Simulation summary

formula, symmetry, system, method, work function [eV], measured
Cu, Fm-3m, (111) surface, DFT-PBE, 4.78, "work function = 4.94 eV (fcc, single crystal, (111) face, photoemission)"
Ba3Si4H2, R-3m, (10-17) surface, r²SCAN+rVV10, 2.92, -
NiFe2As2Te4, P21/c, "(010) surface, no spin", r²SCAN+rVV10, 4.92, -
BaRh2, P4332, (110) surface, DFT-r2SCAN, 2.44, -
protactinium (Pa), I4/mmm, (310) surface, DFT-r2SCAN, 3.35, -
B2 TaRu, Pm-3m, (111) surface, DFT-PBE, 3.98, -
PtRhGe, Pnma, (201) surface, DFT-r2SCAN, 4.86, -
Au2Ba, P6/mmm, (11-22) surface, DFT-r2SCAN, 2.77, -
CrB-type niobium monoboride, Cmcm, (111) surface, DFT-PBE, 4.15, NbB (Cmcm): work function = 3.61 eV (298 K)
rock-salt niobium nitride, -, (100) surface, r²SCAN+rVV10, 3.09, "NbN (Fm-3m): work function = 4.72 eV (MOCVD film, few at.% C and O)"
In3La, Pm-3m, (110) surface, r²SCAN+rVV10, 3.79, -
Nb2LiCS2, P-3m1, (0001) surface, DFT-r2SCAN, 2.00, -
CsCl-type AgLa, -, (211) surface, DFT-r2SCAN, 2.84, -
Mo5N6, P63/mcm, (10-12) surface, DFT-r2SCAN, 3.89, -
RbBaNi4As4, P4/mmm, "(001) surface, no spin", DFT-PBE, 1.14, -
L21 InAu2Lu, -, (111) surface, DFT-r2SCAN, 4.41, -
hexagonal divanadium nitride, -, (10-10) surface, DFT-r2SCAN, 3.37, -
ordered Cs0.5Na0.5Pd2P2, P4/mmm, (001) surface, DFT-r2SCAN, 1.18, -
Pd6P, I4/mmm, (101) surface, DFT-r2SCAN, 4.61, -
thorium monosilicide (ThSi), Pnma, (001) surface, DFT-PBE, 3.17, -
AuSrSi, I-4m2, (112) surface, DFT-r2SCAN, 3.37, -
Ba2Pd2Pb, C2/c, (110) surface, DFT-r2SCAN, 1.87, -
Ga2Hf, I41/amd, (101) surface, DFT-r2SCAN, 4.31, -
Pt2CuGa, P4/mmm, (101) surface, DFT-r2SCAN, 4.97, -